Computed values

Task: estimate the r2SCAN result for CaTc2 [P63/mmc].
Answer: net spin moment 0.00 Bohr magnetons per atom

Task: estimate the r2SCAN result for FeGe₂S₅ [Ccc2].
Answer: net spin moment 0.00 Bohr magnetons per atom

Q: What does PBE give for SrTc2P2 [I4/mmm]?
A: The net spin moment is 0.00 Bohr magnetons per atom.

Q: What does r²SCAN+U give for Ba₃Fe₄WO₁₂ [P312]?
A: The net spin moment is 0.00 Bohr magnetons per atom.

Task: estimate the r2SCAN result for Cs₂RbAs₇ [P1].
Answer: net spin moment 0.00 Bohr magnetons per atom

Q: What does PBE give for C15 LuIr₂?
A: The net spin moment is 0.00 Bohr magnetons per atom.

Q: What does r²SCAN+D4 give for LiYBr [R-3m]?
A: The net spin moment is 0.00 Bohr magnetons per atom.

Q: What does r²SCAN+rVV10 give for TiSbTe₂ [R-3m]?
A: The net spin moment is 0.00 Bohr magnetons per atom.

Q: What does r²SCAN+U give for Cs₂Co₂O₅ [Cmce]?
A: The net spin moment is 0.00 Bohr magnetons per atom.

Task: estimate the r²SCAN+rVV10 result for CsCuFeF₆ [P2₁].
Answer: net spin moment 0.00 Bohr magnetons per atom

Task: estimate the r2SCAN result for Lu₂AlBi₃ [P6₃/mcm].
Answer: net spin moment 0.00 Bohr magnetons per atom

Task: estimate the PBE+D3 result for C3H2N2Cl12 [P1].
Answer: net spin moment 0.00 Bohr magnetons per atom

Q: What does r²SCAN+rVV10 give for K₂CrBr₄ [P4/mmm]?
A: The net spin moment is 0.00 Bohr magnetons per atom.

Q: What does r2SCAN give for CaMg₃Mn₂N₄ [P3m1]?
A: The net spin moment is 0.00 Bohr magnetons per atom.

Task: estimate the r2SCAN result for Ba₂MnTcO₆ [Fm-3m].
Answer: net spin moment 0.06 Bohr magnetons per atom

Task: estimate the r2SCAN result for Cs3Li2In3Br12 [Pm].
Answer: net spin moment 0.00 Bohr magnetons per atom

Task: estimate the r²SCAN+D4 result for SiH3(OH) [Cc].
Answer: net spin moment 0.00 Bohr magnetons per atom

Q: What does r²SCAN+rVV10 give for CsLi₂TaS₄ [Ama2]?
A: The net spin moment is 0.00 Bohr magnetons per atom.

Q: What does PBE give for Ni₂Mn₅O₁₂ [C2/m]?
A: The net spin moment is 0.26 Bohr magnetons per atom.

Q: What does r2SCAN give for CaNb₄Fe₈ [P6/mmm]?
A: The net spin moment is 0.00 Bohr magnetons per atom.

Task: estimate the PBE result for ordered Cs₁.₇₅Na₁.₂₅Se [F-43m].
Answer: net spin moment 0.00 Bohr magnetons per atom

Task: estimate the r2SCAN result for Gd2YH4 [I4/mmm].
Answer: net spin moment 2.31 Bohr magnetons per atom

Q: What does r²SCAN+rVV10 give for CsRb2LiCl4 [P4/mmm]?
A: The net spin moment is 0.00 Bohr magnetons per atom.

Task: estimate the r²SCAN+rVV10 result for Ba₂SbBr [R-3m].
Answer: net spin moment 0.00 Bohr magnetons per atom